DFT results

v2-sregTM gives Mn substituting for Ni in NbNi2 (space group Fd-3m) (1 in 16) an electronic DOS in a window of about ±0.4 eV centered on the Fermi energy of 1.270 states/eV per atom, a near-E_F spin polarization of 4.11 %, a net magnetic moment of the simulation cell (spin only) of 9.849 μB and a maximum atom-resolved spin moment of 2.425 μB.
PBEsol predicts that Pd substituting for Al (Pd_Al) in manganese aluminum (MnAl) (space group Pm3̄m, no. 221) (1 in 16) has an electronic DOS in a window of about ±0.4 eV centered on the Fermi energy of 1.010 states/eV per atom, a near-E_F spin polarization of -64.67 %, a net magnetic moment of the simulation cell (spin only) of 31.54 μB and a maximum atom-resolved spin moment of 2.000 μB.
HSE12s gives Cd substituting for Al (site 2 of 3) in Y2MnPt3Al4 (space group C222) (1 in 12) an electronic DOS in a window of about ±0.4 eV centered on the Fermi energy of 0.490 states/eV per atom, a near-E_F spin polarization of -3.28 %, a net magnetic moment of the simulation cell (spin only) of 11.85 μB and a maximum atom-resolved spin moment of 4.348 μB.
M11-L predicts that neutral B at an interstitial site (Bᵢ) in TiCuAl₆ (space group P4/mmm, no. 123) (32-atom cell) has an electronic DOS in a window of about ±0.4 eV centered on the Fermi energy of 0.484 states/eV per atom.
r2SCAN predicts that a neutral Sr vacancy (V_Sr) in ordered Sr₀.₅Ca₀.₅ZnSi (space group P3̄m1, no. 164) (24-atom cell) has an electronic DOS in a window of about ±0.4 eV centered on the Fermi energy of 0.388 states/eV per atom.
HISS predicts that neutral Ga on the Bi site (Ga_Bi) in SrGaBi (space group Pnma, no. 62) (24-atom cell) has an electronic DOS in a window of about ±0.4 eV centered on the Fermi energy of 0.192 states/eV per atom.
optB88-vdW predicts that Ta₄SnC₂As (space group P6̄m2, no. 187) has an electronic DOS in a window of about ±0.4 eV centered on the Fermi energy of 0.392 states/eV per atom.
r2SCAN predicts that VNbMo₂O₁₀ (space group P4mm, no. 99) has an electronic DOS in a window of about ±0.4 eV centered on the Fermi energy of 0.256 states/eV per atom, a near-E_F spin polarization of -10.57 % and a maximum atom-resolved spin moment of 0.652 μB.
vdW-DF2 gives a neutral Zn vacancy (V_Zn) (site 1 of 3) in La₂AgZn₄Ge₃ (space group P4̄m2, no. 115) (30-atom cell) an electronic DOS in a window of about ±0.4 eV centered on the Fermi energy of 0.358 states/eV per atom.
LDA gives L21 Ni₂CuSb an electronic DOS in a window of about ±0.4 eV centered on the Fermi energy of 0.523 states/eV per atom.
PBEsol gives a neutral Ti vacancy (V_Ti) (next to 9 Al and 3 Ti) in Ti₄NbAl₅ (space group Cm, no. 8) (30-atom cell) an electronic DOS in a window of about ±0.4 eV centered on the Fermi energy of 0.802 states/eV per atom.
r2SCAN predicts that Mo substituting for Mn (Mo_Mn) in YMnGe (space group Pnma, no. 62) (1 in 8) has an electronic DOS in a window of about ±0.4 eV centered on the Fermi energy of 0.600 states/eV per atom, a near-E_F spin polarization of -5.45 %, a net magnetic moment of the simulation cell (spin only) of 3.262 μB and a maximum atom-resolved spin moment of 3.679 μB.